Simulation summary

Crystal & Symmetry & Method & Conduction-band effective mass [mₑ] \\
\hline
ordered Mg0.125Hg0.25Zn0.625Te & P3m1, #156 & DFT (PBEsol) & 0.05 \\
Sc7AlN8 & P4/mmm & DFT (r2SCAN) & 0.24 \\